Computed values

amorphous Si3N4 with 4.3 NH2 and 4.3 NH per nm², etch step (*N)3Si(NH2) + H2O(g) → (*N)3Si(OH) + NH3(g) (H2O replacing NH2), at the Si that starts bonded to N at 1.73, N at 1.73, N at 1.79 and N at 1.79 Å, whose 1.73 Å bond breaks, 1.16 nm² cell
functional: transition-state theory on r2SCAN+rVV10
remark: this method missed its lab check on barriers; its edge-sharing tetrahedra may be unusually reactive; one patch of a glass that a learned potential made; one site of one small amorphous model; the surface is metastable, as it has a lower form
log₁₀[r(1 Torr, 250 °C)/s⁻¹] for reaction from the gas phase (r per free site): -4.3
log₁₀[r(1 Torr, 600 °C)/s⁻¹] for reaction from the gas phase (r per free site): -1.9
log base 10 of the per-second reaction rate constant of the adsorbed species at 25 °C: -9.6
log base 10 of the per-second reaction rate constant of the adsorbed species at 250 °C: -0.3
log base 10 of the per-second reaction rate constant of the adsorbed species at 600 °C: 4.6

H-covered Si0.5Ge0.5(001)-2×1, strained to the lattice of Si (−2.0%), reaction Ge2H6(g) + H* → GeH3* + GeH4(g) (exchange with a surface group; the molecule's Ge atom gives one of its own H atoms to the leaving group, and takes the surface's) at a surface Si atom, 2.36 nm² cell
functional: transition-state theory on ωB97M-V//r2SCAN+rVV10
remark: not checked against measurements; a lower path may exist; one random arrangement of the alloy
log10 of the gas-surface reaction rate in s⁻¹ per free site at a reactant gas pressure of 1 Torr and 400 °C: -8.4
log10 of the gas-surface reaction rate in s⁻¹ per free site at a reactant gas pressure of 1 Torr and 600 °C: -5.8
log10 of the gas-surface reaction rate in s⁻¹ per free site at a reactant gas pressure of 1 Torr and 800 °C: -4.1
log10 of the gas-surface reaction rate in s⁻¹ per free site at a reactant gas pressure of 1 Torr and 1000 °C: -2.9
log10[k(400 °C)/s⁻¹], starting from the adsorbed state: -0.8
log10[k(600 °C)/s⁻¹], starting from the adsorbed state: 2.4

Si(001)-(2×1) with SB steps lacking rebonded edge atoms and H passivation away from the reaction site, reaction SiH3Cl(g) → SiH3* + Cl* (dissociative adsorption) at two neighbouring atoms of a step's edge (bare Si and bare Si), 4.73 nm² supercell
functional: transition-state theory on RPBE//r2SCAN+rVV10
remark: r2SCAN+rVV10 missed its lab check on barriers; a spin crossing wasn't calculated
log10 of the gas-surface reaction rate in s⁻¹ per free site at a reactant gas pressure of 1 Torr and 400 °C: -3.8
log10 of the gas-surface reaction rate in s⁻¹ per free site at a reactant gas pressure of 1 Torr and 600 °C: -2.5
log10 of the gas-surface reaction rate in s⁻¹ per free site at a reactant gas pressure of 1 Torr and 800 °C: -1.6
log10 of the gas-surface reaction rate in s⁻¹ per free site at a reactant gas pressure of 1 Torr and 1000 °C: -1.0

α-cristobalite SiO₂(101) with a single-silanol density of 4.9 × 10^14 cm⁻², etch step (*O)3Si(OH) + HCl(g) → (*O)2SiCl(OH) + *OH (HCl breaking the Si-O back bond), 1.63 nm² supercell
functional: transition-state theory on RPBE//r2SCAN+rVV10
remark: r2SCAN+rVV10 missed its lab check on barriers
log10 of the rate of passing over the activation barrier in s⁻¹ per available site, gas reactant at 1 Torr, 25 °C: -22.7
log10 of the rate of passing over the activation barrier in s⁻¹ per available site, gas reactant at 1 Torr, 250 °C: -12.2
log10 of the rate of passing over the activation barrier in s⁻¹ per available site, gas reactant at 1 Torr, 600 °C: -6.5

clean Ge(001)-(2×1) surface, reaction Si3H8(g) → SiH(SiH3)2* + H* (dissociative adsorption) at the two atoms of one dimer (bare Ge and bare Ge), 2.56 nm² supercell
functional: transition-state theory on rev-vdW-DF2//r2SCAN+rVV10
remark: r2SCAN+rVV10 missed its lab check on barriers
log10 of the gas-surface reaction rate in s⁻¹ per free site at a reactant gas pressure of 1 Torr and 300 °C: 0.5
log10 of the gas-surface reaction rate in s⁻¹ per free site at a reactant gas pressure of 1 Torr and 400 °C: 0.4
log10 of the gas-surface reaction rate in s⁻¹ per free site at a reactant gas pressure of 1 Torr and 500 °C: 0.3
log10[k(300 °C)/s⁻¹], starting from the adsorbed state: 7.6
log10[k(400 °C)/s⁻¹], starting from the adsorbed state: 8.3
log10[k(500 °C)/s⁻¹], starting from the adsorbed state: 8.8

4H-SiC(0001̄) with single-bilayer steps and hydrogen passivation everywhere but the reaction site, reaction CH3Cl(g) → CH3* + Cl* (dissociative adsorption; CH3 goes to the C atom and Cl to the Si atom) at an atom of a step's edge and a top atom bonded to it (bare Si and bare C), 2.62 nm² supercell
functional: transition-state theory on r2SCAN+rVV10
remark: this method missed its lab check on barriers
log10 of the gas-surface reaction rate in s⁻¹ per free site at a reactant gas pressure of 1 Torr and 1100 °C: 2.7
log10 of the gas-surface reaction rate in s⁻¹ per free site at a reactant gas pressure of 1 Torr and 1350 °C: 3.0
log10 of the gas-surface reaction rate in s⁻¹ per free site at a reactant gas pressure of 1 Torr and 1600 °C: 3.2
log10[k(1100 °C)/s⁻¹], starting from the adsorbed state: 11.0
log10[k(1350 °C)/s⁻¹], starting from the adsorbed state: 11.5
log10[k(1600 °C)/s⁻¹], starting from the adsorbed state: 11.8

(100) face of β-ZrF₄, ligand transfer F* + SiCl4 → Cl* + SiFCl3, which hands Cl to a top Zr atom (originally bonded to 6 F), 1.54 nm² supercell
functional: transition-state theory on HSE06-D3(BJ)//r2SCAN+rVV10
remark: r2SCAN+rVV10 missed its lab check on barriers
log10 of the rate of passing over the activation barrier in s⁻¹ per available site, gas reactant at 1 Torr, 150 °C: -4.7
log10 of the rate of passing over the activation barrier in s⁻¹ per available site, gas reactant at 1 Torr, 250 °C: -3.8
log10 of the rate of passing over the activation barrier in s⁻¹ per available site, gas reactant at 1 Torr, 350 °C: -3.1
log10 of the kinetic constant in s⁻¹ for the adsorbed molecule passing over the barrier at 150 °C: 1.0
log10 of the kinetic constant in s⁻¹ for the adsorbed molecule passing over the barrier at 250 °C: 3.0
log10 of the kinetic constant in s⁻¹ for the adsorbed molecule passing over the barrier at 350 °C: 4.4

Mo(110), with half a layer of O in threefold hollows (2×1), etch step *Mo + *OH + HCl(g) → *Mo-Cl + H2O(g) (HCl turning OH into H2O; once the site has reacted with 1 HCl), 1.12 nm² supercell
functional: transition-state theory on rev-vdW-DF2//r2SCAN+rVV10
remark: not checked against measurements
log10 of the rate of passing over the activation barrier in s⁻¹ per available site, gas reactant at 1 Torr, 25 °C: 2.9
log10 of the rate of passing over the activation barrier in s⁻¹ per available site, gas reactant at 1 Torr, 250 °C: 3.1
log10 of the rate of passing over the activation barrier in s⁻¹ per available site, gas reactant at 1 Torr, 600 °C: 3.3
log10 of the kinetic constant in s⁻¹ for the adsorbed molecule passing over the barrier at 25 °C: 5.8
log10 of the kinetic constant in s⁻¹ for the adsorbed molecule passing over the barrier at 250 °C: 9.0
log10 of the kinetic constant in s⁻¹ for the adsorbed molecule passing over the barrier at 600 °C: 10.7

α-AlF3(01-12) at its sixfold site, ligand transfer F* + BCl3 → Cl* + BFCl2, which hands Cl to a top Al atom (originally bonded to 6 F), 1.92 nm² cell
functional: transition-state theory on ωB97M-V//r2SCAN+rVV10
remark: r2SCAN+rVV10 missed its lab check on barriers; a lower path may exist
log10 of the rate of passing over the activation barrier in s⁻¹ per available site, gas reactant at 1 Torr, 150 °C: 2.4
log10 of the rate of passing over the activation barrier in s⁻¹ per available site, gas reactant at 1 Torr, 250 °C: 2.0
log10 of the rate of passing over the activation barrier in s⁻¹ per available site, gas reactant at 1 Torr, 350 °C: 1.7